Within r²SCAN, Nb₂NiRh₂ in C2/m is found to have an avg. Bader vol. (Nb) of 13.5 Å³, an avg. Bader vol. (Ni) of 12.9 Å³ and an avg. Bader vol. (Rh) of 17.1 Å³.

Y₄RuIn in F4̄3m was studied in r²SCAN, where its avg. Bader vol. (Y) equals 21.1 Å³, its avg. Bader vol. (Ru) equals 36.8 Å³ and its avg. Bader vol. (In) equals 36.9 Å³.

Sc₆PtSe₂ in P6̄2m was studied in r²SCAN, where its avg. Bader vol. (Sc) equals 14.2 Å³, its avg. Bader vol. (Pt) equals 37.0 Å³ and its avg. Bader vol. (Se) equals 30.0 Å³.

Within r²SCAN+U, V₂O₃F in Amm2 is found to have an avg. Bader vol. (V) of 7.5 Å³, an avg. Bader vol. (O) of 12.4 Å³ and an avg. Bader vol. (F) of 11.8 Å³.

C16H9NO6 in Pc was studied in r²SCAN+rVV10, where its avg. Bader vol. (C) equals 9.7 Å³, its avg. Bader vol. (H) equals 5.6 Å³, its avg. Bader vol. (O) equals 16.1 Å³ and its avg. Bader vol. (N) equals 6.8 Å³.

BaEu2ZnO5 in Pnma was studied in r²SCAN, where its avg. Bader vol. (Ba) equals 23.4 Å³, its avg. Bader vol. (Eu) equals 14.6 Å³, its avg. Bader vol. (Zn) equals 9.6 Å³ and its avg. Bader vol. (O) equals 13.6 Å³.

InCl₄ in C2/m was studied in r²SCAN+rVV10, where its avg. Bader vol. (In) equals 13.5 Å³ and its avg. Bader vol. (Cl) equals 30.5 Å³.

La₄Zn in I4/mmm was studied in r²SCAN, where its avg. Bader vol. (La) equals 34.8 Å³ and its avg. Bader vol. (Zn) equals 29.1 Å³.

MgV₃(SO₄)₆ in P1 was studied in r²SCAN+U, where its avg. Bader vol. (Mg) equals 4.6 Å³, its avg. Bader vol. (V) equals 7.6 Å³, its avg. Bader vol. (S) equals 3.4 Å³ and its avg. Bader vol. (O) equals 15.4 Å³.

ScNi₃ in P6₃/mmc was studied in r²SCAN, where its avg. Bader vol. (Sc) equals 9.6 Å³ and its avg. Bader vol. (Ni) equals 13.6 Å³.

Na₂ScInSi₄O₁₂ in C2 was studied in r²SCAN, where its avg. Bader vol. (Na) equals 8.3 Å³, its avg. Bader vol. (Sc) equals 8.3 Å³, its avg. Bader vol. (In) equals 11.2 Å³, its avg. Bader vol. (Si) equals 2.8 Å³ and its avg. Bader vol. (O) equals 15.3 Å³.

Mg₄In₃ in I4/mmm was studied in r²SCAN, where its avg. Bader vol. (Mg) equals 9.9 Å³ and its avg. Bader vol. (In) equals 41.0 Å³.

Within r²SCAN, Sc₂IrSi in P2₁/m is found to have an avg. Bader vol. (Sc) of 11.1 Å³, an avg. Bader vol. (Ir) of 27.0 Å³ and an avg. Bader vol. (Si) of 22.3 Å³.

Within r²SCAN, ThPt₂Si₂ in P4/nmm is found to have an avg. Bader vol. (Th) of 20.8 Å³, an avg. Bader vol. (Pt) of 22.5 Å³ and an avg. Bader vol. (Si) of 11.9 Å³.

K2WCl2F4 in C2/m was studied in r²SCAN+U, where its avg. Bader vol. (K) equals 20.2 Å³, its avg. Bader vol. (W) equals 11.8 Å³, its avg. Bader vol. (Cl) equals 31.2 Å³ and its avg. Bader vol. (F) equals 16.0 Å³.

RhCuAuIn in Pmmm was studied in r²SCAN, where its avg. Bader vol. (Rh) equals 16.9 Å³, its avg. Bader vol. (Cu) equals 12.0 Å³, its avg. Bader vol. (Au) equals 19.1 Å³ and its avg. Bader vol. (In) equals 14.5 Å³.

Fe₂RhPt₆ in C2/m was studied in r²SCAN, where its avg. Bader vol. (Fe) equals 9.7 Å³, its avg. Bader vol. (Rh) equals 13.7 Å³ and its avg. Bader vol. (Pt) equals 16.4 Å³.

Ca₆PtP₂ in P6̄2m was studied in r²SCAN+rVV10, where its avg. Bader vol. (Ca) equals 15.6 Å³, its avg. Bader vol. (Pt) equals 52.4 Å³ and its avg. Bader vol. (P) equals 40.8 Å³.

Within r²SCAN, Mg₈Ag₆In in R3̄ is found to have an avg. Bader vol. (Mg) of 8.2 Å³, an avg. Bader vol. (Ag) of 37.3 Å³ and an avg. Bader vol. (In) of 24.9 Å³.

Ra(OH)At·4H₂O in P1̄ was studied in r²SCAN+rVV10, where its avg. Bader vol. (Ra) equals 27.9 Å³, its avg. Bader vol. (O) equals 17.9 Å³, its avg. Bader vol. (H) equals 2.4 Å³ and its avg. Bader vol. (At) equals 58.5 Å³.

Within r²SCAN, Ni₄PtIn in F4̄3m is found to have an avg. Bader vol. (Ni) of 10.9 Å³, an avg. Bader vol. (Pt) of 18.6 Å³ and an avg. Bader vol. (In) of 13.9 Å³.

Within r²SCAN, Ta₂MnRh in P4/mmm is found to have an avg. Bader vol. (Ta) of 15.7 Å³, an avg. Bader vol. (Mn) of 14.1 Å³ and an avg. Bader vol. (Rh) of 17.6 Å³.

Y₄SbAs₂Se in P2/m was studied in r²SCAN+rVV10, where its avg. Bader vol. (Y) equals 15.9 Å³, its avg. Bader vol. (Sb) equals 39.3 Å³, its avg. Bader vol. (As) equals 33.8 Å³ and its avg. Bader vol. (Se) equals 33.4 Å³.

Within r²SCAN, Sr₂CoPtN in P4/mmm is found to have an avg. Bader vol. (Sr) of 17.7 Å³, an avg. Bader vol. (Co) of 17.6 Å³, an avg. Bader vol. (Pt) of 33.8 Å³ and an avg. Bader vol. (N) of 14.1 Å³.